| formula | space group | case | theory | remark | energy relative to the Pnnm order [meV/atom] |
|---|---|---|---|---|---|
| Ba2SO | C2/m | P2/m order with 25% unlike pairs | PBEsol | doubtful: a label or description may not fit the structure that was computed | -25.70 |